First-principles data

Formula  Space group  Functional  Total magnetic moment per atom [Bohr magnetons per atom]
intermetallic LuRh4Zn3  #65  r²SCAN  0.00
InHf4S8  F-43m  GGA-PBE  0.00
H2BrClO5  Cm  r2SCAN+D4  0.00
intermetallic K2Au3  #152  r²SCAN  0.00
arsenic dioxide (AsO2)  #62  r2SCANh  0.00
Sr3Cr4O7 (strontium chromium oxide)  #139  r2SCAN+U  0.00
Lu2Sn3Ge  P21/m  r²SCAN  0.00
FeInGe2O7  C2  r2SCAN+U  0.00